| formula | system | method | resulting in-plane strain in the transverse direction [%] |
|---|---|---|---|
| Se2 W1 | ultrathin sheet, +6% uniaxial strain in its plane, at right angles to a shortest lattice vector | PBEsol | -1.419 |
| Mo1 Re1 S4 | ultrathin sheet, +1% uniaxial strain along a shortest lattice vector | PBEsol | -0.192 |
| Br2 Co1 O2 Ti1 | ultrathin sheet, -1% uniaxial strain in its plane, at right angles to a shortest lattice vector | PBEsol | 0.309 |
| Hf1 Se2 Te2 Ti1 | ultrathin sheet, -1.2% uniaxial strain in its plane, at right angles to a shortest lattice vector | PBE | 0.330 |